Calculated properties

Q: What does r2SCAN give for regular As-As bond + O, near the Al2O3/In0.5Ga0.5As(001) interface, As-terminated (at a depth of 1.2 Å in In0.5Ga0.5As, measured from interface 1 between its upper As-terminated (001) face and Al2O3) (remark: one site in one model; one charge is only metastable; the passivant doesn't stay bonded at the defect; the defect moves or rebonds away from this site; a nearby site is lower; a lower state of another sort isn't counted; includes a wider rearrangement of the stack; the same calculation in HSE06 missed its lab check)?
A: The transition level above valence band of In0.5Ga0.5As (-1/-2) is -1.12 eV.

Task: estimate the ωB97M-V/SMD//B3LYP-D4 result for the aqueous oxidation of the Si-H bond of Si-H on the dimer of a nine-atom cage cut from Si(100) and capped with H (a cluster model of silicon) by H2SO5 (3 extra explicit H2O, preassociated etchant at 1 mol/L, concerted oxidation) (remark: this method missed its lab check; probably too high, as this functional overestimates saddles with a long O-O bond).
Answer: Gibbs energy of the transition state relative to the separated reactants (Si-O forms, H-O forms, Si-H breaks, O-O breaks and H transfer, 25 °C) 138.3 kJ/mol

Q: What does LAK on r2SCAN geometries give for an O atom (bonded to 1 In and 2 Ga at 1.87 to 2.16 Å) in amorphous In-Ga-Zn-O (In:Ga:Zn = 3:2:1) (defect-free, melt-quenched sample 3) (remark: such values missed their lab check; a learned potential made the glass)?
A: The quadrupole coupling C_Q of ¹⁷O is 5.05 MHz.

Q: What does RPBE give for Ni substituting for Si at the tetragonal MoSi2(110)/Ti-terminated TiN(111) coincidence interface (areal solute density 1/0.71 nm⁻², commensurate 4:9 surface cells, θ = 0.1°, ε(TiN) = 0.9%, 0.6%) (remark: the same calculation in r2SCAN missed its lab check; an idealized interface, with no sites tried inside the TiN; the conductor would break within itself first)?
A: The Rice-Wang change in the work of separation per solute atom (negative if embrittling) (solute on the TiN fracture surface) is 0.39 eV.

Task: estimate the ωB97X-D3(BJ) result for the gas-phase protolysis Rh(EtCp)(CO)2 + HBr → RhBr(CO)2 + EtCpH (EtCpH: 1-ethylcyclopentadiene).
Answer: Rh-Br distance (new bond in the first product) 2.37 Å, Rh-Br Mayer bond order (new bond in the first product) 0.84, Hirshfeld charge on the Rh in the first product 0.24 e, H-C distance (new bond in the second product) 1.11 Å and H-C Mayer bond order (new bond in the second product) 0.92

Task: estimate the HSE06 on r2SCAN geometries result for a Ga atom (bonded to 4 O; 3.52 Å from the defect) at an O vacancy (charge 0; the missing O was bonded to 3 Ga; nearest metals Ga at 1.6 Å, Ga at 1.7 Å, Ga at 2.1 Å, Zn at 2.8 Å and Ga at 3.0 Å) in amorphous gallium zinc oxide with an atomic Ga:Zn ratio of 5:1 (remark: such values missed their lab check; a learned potential made the glass).
Answer: quadrupole coupling C_Q of ⁷¹Ga -12.5 MHz

Q: What does r2SCAN give for Ga-site Ni at a perfect (undissociated) screw dislocation in GaAs (space group F-43m) (Burgers vector 1/2⟨110⟩, line along ⟨110⟩, core structure: glide set, reconstructed with a double period, one defect per 16.0 Å of line) (remark: not checked against measurements)?
A: The transition level above the bulk valence band (0/-1, at the core) is 0.34 eV, the transition level above the bulk valence band (-1/-2, at the core) is 0.74 eV and the transition level above the bulk valence band (0/-1, in the bulk) is 0.29 eV.

Task: estimate the r2SCAN result for H at an interstitial site (H_i) in theta-Al2O3 (charge -1, Cs symmetry, atom: the defect's H, with 2 Al as neighbours).
Answer: bond angle Al-H-Al 106 degrees